DFT results

* Ag2Au6Ge [Cmmm]: r2SCAN n(Ag 4d) per atom summed over filled states 9.9, centroid of the occupied Ag 4d PDOS (EF = 0) -4.48 eV, n(Au 5d) per atom summed over filled states 9.7, centroid of the occupied Au 5d PDOS (EF = 0) -4.37 eV, n(Ge 4s) per atom summed over filled states 1.7, centroid of the occupied Ge 4s PDOS (EF = 0) -8.25 eV
* M-NdNbO4: r2SCAN n(Nd 5d) per atom summed over filled states 1.1, occupied Nd 5d band center relative to the valence band maximum -2.71 eV, n(Nb 4d) per atom summed over filled states 2.6, occupied Nb 4d band center relative to the valence band maximum -3.24 eV, n(O 2p) per atom summed over filled states 4.8, occupied O 2p band center relative to the valence band maximum -1.96 eV
* Na3PaPu3Te8 [R-3m, no. 166]: r2SCAN+rVV10 n(Te 5s) per atom summed over filled states 1.7, occupied Te 5s band center relative to the valence band maximum -10.80 eV, n(Te 5p) per atom summed over filled states 4.5, occupied Te 5p band center relative to the valence band maximum -2.40 eV
* Au2BiSb [Pmmn]: r2SCAN+rVV10 n(Sb 5s) per atom summed over filled states 1.9, centroid of the occupied Sb 5s PDOS (EF = 0) -9.44 eV, n(Sb 5p) per atom summed over filled states 3.4, centroid of the occupied Sb 5p PDOS (EF = 0) -3.65 eV
* Sr6Ga5 [Immm, no. 71]: r2SCAN n(Ga 4s) per atom summed over filled states 1.7, centroid of the occupied Ga 4s PDOS (EF = 0) -5.73 eV, n(Ga 4p) per atom summed over filled states 2.8, centroid of the occupied Ga 4p PDOS (EF = 0) -1.20 eV
* Na2LiAlAs2 [Cmce]: r2SCAN n(Al 3p) per atom summed over filled states 2.0, n(As 4s) per atom summed over filled states 1.6, occupied As 4s band center relative to the valence band maximum -9.96 eV, n(As 4p) per atom summed over filled states 4.4, occupied As 4p band center relative to the valence band maximum -1.77 eV
* Bi3OsO7 [P2_1, no. 4]: r2SCAN n(Bi 6s) per atom summed over filled states 1.8, occupied Bi 6s band center relative to the valence band maximum -9.32 eV, n(Bi 6p) per atom summed over filled states 1.3, occupied Bi 6p band center relative to the valence band maximum -4.91 eV, n(Os 5d) per atom summed over filled states 5.3, occupied Os 5d band center relative to the valence band maximum -4.45 eV
* ScPt2In [Cmcm]: r2SCAN n(Sc 3d) per atom summed over filled states 1.7, centroid of the occupied Sc 3d PDOS (EF = 0) -2.87 eV, n(Pt 5d) per atom summed over filled states 9.1, centroid of the occupied Pt 5d PDOS (EF = 0) -3.31 eV, n(In 5s) per atom summed over filled states 1.2, centroid of the occupied In 5s PDOS (EF = 0) -5.78 eV